According to optB86b-vdW on r2SCAN geometries, Fe migration by the vacancy mechanism in Ni2Al3 (P-3m1) (on Al's site, paired with a vacancy of Al) (remark: not checked against measurements) has a solute–vacancy binding energy (positive = attractive) of 0.05 eV.
At the r2SCAN on r2SCAN+rVV10 geometries level, a C atom (in C2H5S; bonded to 2 H, C and S) of reacted EtSH (split into C2H5S (on Al) and H (on O)) on Al2O3 (amorphous, bare surface) (surface coverage 0.90 nm⁻²) (remark: one small patch, and a learned potential made the glass; other products may be lower) shows a ground-state Bader charge of C of -0.08 e, a final-state Bader charge of C, including the core-hole charge of -1.08 e and a screening electrons gained by the adsorbate with the core hole (Bader count, which overstates charge transfer) of 0.11.
At the PBEsol level, the band of the wag of AsH2 bonded to Si (one mode per cell) at the reacting site after the step AsH3(g) → AsH2* + H* (at the two atoms of one dimer (bare Si and bare Sn)) on clean 2×1-reconstructed Si(001) surface (cell area 2.4 nm²) (remark: the product may have lower forms) shows a harmonic vibrational wavenumber ν̃ of 569 1/cm.
At the RPBE on r2SCAN+rVV10 geometries level, a shorted capacitor of polar (Pca21) HfO2 (111) between Ru(0001) electrodes (6 cation planes thick, hcp Ru strained to fit the film, abrupt single-domain model, polarization counted from cubic fluorite, with 1/2 O added and 1/2 H added for each outermost cation at its top interface, polarized toward the top interface) (remark: the same calculation in HSE06 missed its lab check) shows an electron injection barrier at the electrode from which the polarization points away of 2.00 eV, a Schottky barrier for electrons Φ_Bn (P toward the contact) of 2.20 eV, a hole barrier height for polarization directed away from the interface of 2.57 eV and a hole SBH at the interface on the head side of the polarization vector of 2.37 eV.